DFT results

Q: What does HSE give for Cs2Fe2IBr5 (Cm)?
A: The magnetic moment is 0.80 μB/atom.

Task: estimate the GGA-PBEsol result for the (0001) facet of Pt3Sn (P63/mmc) (9.2 Å thin film).
Answer: work function 5.21 eV

Q: What does HSE give for a (100) film of Nb2Au (about 8 Å thick, with Ta for the outermost Nb)?
A: The density of states within about 0.2 eV of the Fermi level is 0.488 states/eV per atom.

Q: What does HSE give for a film, in (111) orientation, of Cr2Pt6B (ca. 14 Å thick, in the ordered crystal's own setting)?
A: The density of states within about 0.2 eV of the Fermi level is 0.402 states/eV per atom, the spin polarisation near the Fermi level is -5.06 % and the largest spin moment on one atom is 3.712 μB.

Task: estimate the GGA-PBEsol result for arsenic on the sulfur site (site 1 of 5) in CdZn5S5Se (Cm) (1 out of 15) (remark: doubtful: the moment doesn't fit the electron count, so bands are partly filled on this k-mesh).
Answer: net spin moment of the cell 0.750 μB and largest spin moment on one atom 0.206 μB

Q: What does GGA-PBEsol give for NiZnGa (P42/mmc)?
A: The formation energy is -0.29 eV/atom.

Task: estimate the PBEsol+DMFT result for Ba2Ti2O5 (P4/mmm).
Answer: largest lasting moment of a d shell in the paramagnet 0.231 μB and largest instantaneous moment of a d shell 1.312 μB

Q: What does HSE12 give for the neutral oxygen interstitial in Ca2Pt3Zn (R-3m) (supercell of 24 atoms)?
A: The density of states within about 0.4 eV of the Fermi level is 0.262 states/eV per atom.

Task: estimate the r²SCAN result for the (1 0 0) facet of In4GaNAs4 (I-4) (4.5 Å thin film).
Answer: ionization potential 4.86 eV

Q: What does PBEsol+DMFT give for neutral antisite scandium on the rhodium sublattice in ScRhNi4 (F-43m) (supercell of 24 atoms)?
A: The largest lasting moment of a d shell in the paramagnet is 0.174 μB and the largest instantaneous moment of a d shell is 1.190 μB.

Task: estimate the rev-vdW-DF2 result for the (1 0 0) facet of HfZrCoAs (P21/m) (9.9 Å thin film).
Answer: density of states within about 0.2 eV of the Fermi level 0.766 states/eV per atom

Task: estimate the DFT-LDA result for antimony on the copper site in 2H-YCuO2 (1 out of 8) (remark: doubtful: the moment doesn't fit the electron count, so bands are partly filled on this k-mesh).
Answer: net spin moment of the cell 0.879 μB and largest spin moment on one atom 0.208 μB

Q: What does r²SCAN give for tellurium on the phosphorus site (site 4 of 4) in RuSi4P4 (P1) (1 out of 24)?
A: The lattice constant a is 4.968 Å, the lattice constant b is 5.674 Å, the lattice constant c is 6.208 Å, the mean distance from the doped site to its 4 nearest neighbours is 2.585 Å and the change in volume per atom is 1.183 %.

Task: estimate the PET-OMAD-S (machine-learned potential) result for Ge substituting for B in SrYBS4 (P21/m) (1 in 4).
Answer: substitution energy 1.33 eV

Q: What does r2SCAN+SOC give for the (1 0 0) facet of ZrIrP (Pnma) (16.2 Å thin film)?
A: The density of states within about 0.2 eV of the Fermi level is 0.283 states/eV per atom.

Task: estimate the r2SCAN+rVV10 result for ruthenium on the rhodium site in Sr2Rh2Ga3 (C2/m) (1 out of 8) (remark: doubtful: the cells may differ in a second way, such as a distortion that only some of them made, so their differences needn't come from the stated change).
Answer: density of states within about 0.4 eV of the Fermi level 0.406 states/eV per atom